compound & symmetry & theory & result \\
\hline
Au2ZnGa2 & P-3m1 & r2SCAN meta-GGA & atomic volume 18 Å³ per atom \\
RhAgCu2 & Pmm2 & HSE06 hybrid DFT & electronic density of states near the Fermi level (within about 0.2 eV) 0.482 states/eV per atom; Fermi velocity averaged over the Fermi surface 5.283 10⁵ m/s \\